DFT results

crystal & space group & system & theory & remark & result \\
\hline
MgPt$_4$Ni$_3$Pd & Fmm2 & - & EAM (force field) & - & polycrystalline transverse sound velocity 1.965 km s⁻¹; Debye temperature (elastic) 273.2 K \\
Al$_3$BN$_2$P$_2$ & P$\bar{4}$m2 & neutral nitrogen vacancy (V$_{\mathrm{N}}$), supercell size: 64 atoms & DD-r²SCANH & - & calculated maximum gap around the Fermi energy 0.937 eV; calculated occupied-unoccupied gap 0.937 eV; total spin moment m$_s$ of the cell 1 μB \\
Sc$_3$HfAl$_8$ & Cm & neutral antisite hafnium on the scandium sublattice (Hf$_{\mathrm{Sc}}$) (next to 12 Al and 4 Sc), 36 atoms per supercell, pure elements as reference & DFT (PBEsol) & - & defect formation enthalpy ΔH$_f$ 0.15 eV \\
Mg$_2$Zn$_3$SSe$_4$ & R3m & neutral magnesium vacancy (V$_{\mathrm{Mg}}$) (site 2 of 2), 40 atoms per supercell, pure elements as reference & SevenNet-0 (machine-learned potential) & - & defect formation enthalpy ΔH$_f$ 3.98 eV \\
Ag$_2$InGaGeO$_6$ & C2 & - & DFT (r2SCAN) & - & polycrystalline transverse sound velocity 2.293 km s⁻¹; Debye temperature (elastic) 321.7 K \\
Mg$_2$Ir$_2$Si & P4/mbm & (100) face, t$_{film}$ = 12.2 Å & r²SCAN+SOC & - & electronic density of states near the Fermi level (within about 0.2 eV) 0.402 states/eV per atom \\
Li$_9$BiSb$_2$ & Immm & (001) face, t$_{film}$ = 6.9 Å & evGW0@r²SCAN & - & calculated smallest valence-to-conduction band gap at the same k-point 1.651 eV \\
Li2SiO3 & Cmc21 & B substituting for Si, 1 in 6 & DFT (r2SCAN) & - & total spin moment m$_s$ of the cell 1 μB; largest local magnetic moment (spin contribution) 0.408 μB \\
manganese monogermanide (MnGe) & P6/mmm & - & DFT (r2SCAN) & - & V/N 15.2 A^3/atom \\
CsCuF3 & P4/mbm & (100) surface, 12.9 Å film & r²SCAN+rVV10 & - & surface energy σ 0.43 J/m2 \\
Pd$_6$Al$_5$ & Immm & (001) face, t$_{film}$ = 19.3 Å & HISS & - & electronic density of states near the Fermi level (within about 0.2 eV) 0.300 states/eV per atom \\
Nb$_3$Mo$_3$PtAl & R3 & lead on the aluminum site (Pb$_{\mathrm{Al}}$), sublattice concentration 1/4 & DFT (PBEsol) & - & substitution energy E$_{sub}$ 1.74 eV \\
BaSrCdPBi & Cmc21 & (110) surface, 13.3 Å film & DFT (r2SCAN) & - & electron affinity χ 2.01 eV \\
Al$_6$P$_2$As$_3$Sb & Pm & neutral antisite antimony on the phosphorus sublattice (Sb$_{\mathrm{P}}$) (site 1 of 2), 72 atoms per supercell, pure elements as reference & DFT (PBEsol) & - & defect formation enthalpy ΔH$_f$ 1.05 eV \\
TaNb$_2$W$_3$ & P4/mmm & (110) face, t$_{film}$ = 4.5 Å & HISS+SOC & - & calculated electronic band gap 0.00 eV \\
RhPt3 & I4/mmm & (100) surface, 3.9 Å film & HSE12s & - & E$_{vac}$ − E$_F$ 5.77 eV \\
Y$_5$Bi$_4$S & I4/m & (110) face, t$_{film}$ = 13.6 Å & DFT (LDA) & doubtful & electronic density of states near the Fermi level (within about 0.2 eV) 0.281 states/eV per atom \\
CdIn5Ga2As6Sb2 & Cm & middle pair & r²SCAN+D3(BJ)-ATM+SOC & doubtful: it includes the strain energy of another functional's geometry & pair interaction energy E$_{int}$ (negative values indicate attraction) 0.023 eV \\
HfTa$_2$NbC$_4$ & Pmm2 & neutral hafnium vacancy (V$_{\mathrm{Hf}}$), supercell size: 32 atoms & r²SCAN+SOC & - & electronic density of states near the Fermi level (within about 0.4 eV) 0.266 states/eV per atom \\
SrYAl$_4$ & F$\bar{4}$3m & neutral strontium vacancy (V$_{\mathrm{Sr}}$), supercell size: 24 atoms & DFT (PBEsol) & - & electronic density of states near the Fermi level (within about 0.4 eV) 0.532 states/eV per atom \\
CrBO4 & I-4 & - & hybrid DFT (HSE06) & - & V/N 12.6 A^3/atom \\
Fe$_3$Ir & R$\bar{3}$m & (0001) face, t$_{film}$ = 3.4 Å & DFT (PBEsol) & - & E$_{vac}$ − E$_F$ 4.32 eV \\
NaBiZr$_2$O$_6$ & R3 & sulfur on the oxygen site (S$_{\mathrm{O}}$) (4-fold site), sublattice concentration 1/18 & hybrid DFT (HSE06) & - & substitution energy E$_{sub}$ 2.76 eV \\
VNbO$_4$ & Cmm2 & (100) face, t$_{film}$ = 9.9 Å & DFT (r2SCAN) & - & electronic density of states near the Fermi level (within about 0.2 eV) 0.269 states/eV per atom; spin polarization near the Fermi level 49.76 %; largest local magnetic moment (spin contribution) 2.002 μB \\
MgZn$_3$S$_3$Se & P3m1 & (11$\bar{2}$0) face, t$_{film}$ = 7.8 Å & hybrid DFT (HSE06) & - & electron affinity χ 3.11 eV \\
AlTiNbO6 & Cc & Cd substituting for Al, 1 in 4 & hybrid DFT (HSE06) & - & calculated maximum gap around the Fermi energy 2.748 eV; calculated occupied-unoccupied gap 2.748 eV; total spin moment m$_s$ of the cell 1 μB; largest local magnetic moment (spin contribution) 0.760 μB \\
In$_3$Ga$_2$P$_4$Sb & Cm & (010) face, t$_{film}$ = 8.2 Å & hybrid DFT (HSE06) & - & calculated electronic band gap 1.84 eV \\
Ga3AlTeSe3 & P3m1 & Br substituting for Te (next to 3 Al), 1 in 6 & r²SCAN+D3(BJ)-ATM & doubtful: the moment doesn't fit the electron count, so bands are partly filled on this k-mesh & total spin moment m$_s$ of the cell 0.573 μB; largest local magnetic moment (spin contribution) 0.036 μB \\
dititanium carbide (Ti$_2$C) & Pnma & (100) face, t$_{film}$ = 9.9 Å & DFT (r2SCAN) & - & E$_{vac}$ − E$_F$ 2.56 eV \\
W$_3$Ru & Pm$\bar{3}$n & zirconium on the tungsten site (Zr$_{\mathrm{W}}$), sublattice concentration 1/24 & hybrid DFT (HSE06) & - & electronic density of states near the Fermi level (within about 0.4 eV) 0.753 states/eV per atom \\
Fe$_2$Pd$_{12}$ZnHg & I4/mmm & - & PET-OMat-S (machine-learned potential) & - & formation energy -0.16 eV atom⁻¹ \\
Sc6Sn2O & - & (0001) film, about 10 Å thick (on the ordered crystal's own axes), with Ga for the outermost Sc & DFT (PBEsol) & - & E$_{vac}$ − E$_F$ 3.96 eV \\